Computed values

Crystal & Space group & Case & Theory & Remark & Result \\
\hline
ordered Cd$_{0.8}$Zn$_{0.2}$S & R3m, #160 & point defect v$_{Zn}$ & r2SCAN with HSE06 band edges & further charges may be stable & ZPL of the conduction-band-to-defect transition (initial charge state -1) 1.01 eV; relaxation energy E$_{rel}$ (electron capture, initial charge -1) 0.50 eV; average phonon energy ⟨ħω⟩ for electron trapping at a defect of charge -1 23 meV; Huang–Rhys factor (lower bound) for electron capture in the -1 charge state 21.7; classical energy barrier to non-radiative electron capture by the defect in charge state -1 0.13 eV; free-to-bound emission peak (radiative electron capture, initial q = -1) 0.51 eV \\
monoclinic HfO2 & P21/c & N on O's site next to interstitial Cu & HSE06 & the host may rearrange around N_O–Cu_i(+6); N_O–Cu_i(+6) may not be converged; shallow levels aren't counted & maximum stable charge 6 e \\
Er$_5$Au$_2$Sb(001) & I4/mcm, #140 & terminated by half a plane of Sb, with 2 Er beneath & r2SCAN & - & E$_{vac}$ − E$_F$ 3.72 eV \\
V$_3$Au$_2$ & I4/mmm, #139 & As in dilute solid solution & r2SCAN & it replaces V & dissolution energy at saturation 1.34 eV; solute misfit volume 4.3 Å³ per solute atom \\
InGaZnO$_4$ & P2/m, #10 & Zn$_{Ga}$-W$_{In}$ associate, ordered alloy structure & HSE06 & W_In(+3) may not be converged & complex binding energy (E$_F$ at the VBM, isolated defects minus complex) 0.29 eV; complex binding energy (E$_F$ at midgap, isolated defects minus complex) 0.95 eV \\
fluorite CaF$_2$ & - & point defect O$_{F}$ & r2SCAN & - & trap level E$_t$ − E$_v$ (0/−1) 3.07 eV \\
Nb9MoO25 & C2 & (001) surface, ending in half a plane of O over half a plane of O and Mo & r2SCAN+U & - & E$_{vac}$ − E$_F$ 7.07 eV \\
α-Al2O3 & R-3c & La on Al's site next to a vacancy of O & r2SCAN & a lower state of La_Al–v_O(+3) may be missing & complex binding energy ((La$_{Al}$-v$_{O}$)$^{+3}$ from La$_{Al}^{+1}$ + v$_{O}^{+2}$, isolated defects minus complex) 2.01 eV \\
SnO & Pmn2$_1$, #31 & point defect Li$_{i}$ & r2SCAN+rVV10 with HSE06 band edges & - & trap level E$_t$ − E$_v$ (+1/0) 2.04 eV; trap depth E$_c$ − E$_t$ (+1/0) 0.04 eV \\
PrO(110) & Fm-3m, #225 & PrO-terminated, with PrO beneath & r2SCAN & - & surface energy σ 1.40 J/m2 \\
AgAlTeSe(010) & Cc, #9 & AlSe-terminated, with AgTe beneath & r2SCAN+rVV10 & - & half the trace of the surface stress tensor (tensile positive) 0.7 N/m \\
Ba7Ca2Mn3Cr2O20 & C2/m & (001) surface, ending in O over half a plane of Ba and Cr & r2SCAN+U & - & outward relaxation of surface O atoms relative to the slab center -0.10 angstrom \\
NiCu & Pmmn & (001) surface, ending in Cu over Ni & r2SCAN & - & m$_{loc}$ of the uppermost Ni sites 0.63 Bohr magnetons \\
BaMgAsF & P4/nmm, #129 & point defect v$_{As}$ & r2SCAN with HSE06 band edges & further charges may be stable & PL FWHM (300 K, electron capture, initial charge +2) 0.38 eV \\
Ga2S3 & Imm2 & Ga vacancy, in the growth that favours it most & r2SCAN with HSE06 band edges & further charges may be stable & formation energy at the VBM for charge state +1 1.99 eV; formation energy at the VBM for charge state -1 2.12 eV; formation energy at the VBM for charge state -2 3.84 eV; formation energy at the VBM for charge state -3 5.33 eV \\
diamond-cubic Si & - & interstitial Cu (Cu$_{i}$) diffusion, net charge 0, unpaired electrons: 1 & HSE06 & At the lowest form or the saddle a carrier is only weakly bound, and spreads over much of the supercell & three-dimensional diffusion barrier 0.24 eV \\
LiMn$_2$O$_4$(110) & C2/m, #12 & Mn-terminated, with Li beneath, from the bulk band edges & r2SCAN+U & - & ionisation energy 2.65 eV \\
Lu0.2Sc1.8Si2O7 & C2/m & random alloy & HSE06 & - & bandgap calculated with spin–orbit coupling (SOC) 6.38 eV; theoretical minimum vertical gap between the valence and conduction bands 6.61 eV; theoretical bowing parameter b of the energy gap 1.02 eV; bowing parameter with spin-orbit coupling 1.23 eV \\
wurtzite AlN & P6$_3$mc, #186 & H$_{i}$-Be$_{Al}$ associate & r2SCAN & - & trap level E$_t$ − E$_v$ (0/−2) 3.81 eV \\
Pb$_{0.75}$Mn$_{0.25}$S & Fm-3m, #225 & random solid solution & HSE06 & - & theoretical band gap E$_g$ 1.09 eV \\
HfZrO4 & Pc & F on O's site next to Y on Hf's site, an ordered alloy & r2SCAN & - & metastable trap level E$_t$ − E$_v$ (0/−1) 4.57 eV; metastable trap level E$_t$ − E$_v$ (−1/−2) 4.50 eV \\
SrCuScS$_3$ & Cmcm, #63 & point defect H$_{i}$ & HSE06 & - & trap level E$_t$ − E$_v$ (+1/−1) 1.52 eV; trap depth E$_c$ − E$_t$ (+1/−1) 0.37 eV \\
C20H26MnN4O12S2 & P-1 & (011) surface, ending in H over H2O and 2 O & r2SCAN+rVV10 & - & outward relaxation of surface H atoms relative to the slab center 0.11 angstrom \\
MgCd3Se4 & P-43m & neutral Se vacancy, Se-rich & r2SCAN+rVV10 & - & energy of formation 3.15 eV \\